According to HISS, Cd3S2Se4Zn3 (P3m1) has a theoretical minimum direct energy gap of 2.158 eV.
At the PET-OMat-S (machine-learned potential) level, BaCaMgTe3 (Cmcm) (remark: without LO-TO splitting) shows a highest Γ-point phonon frequency of 268 cm⁻¹.
According to HISS+SOC, Cu3S2TaTe2 (Cmm2) (+1.5% [010] uniaxial strain) has a theoretical minimum direct energy gap of 2.756 eV.
According to r2SCAN+SOC, Si2Ta3Ti (Fmm2) has a ΔE_f of -0.7 eV atom⁻¹.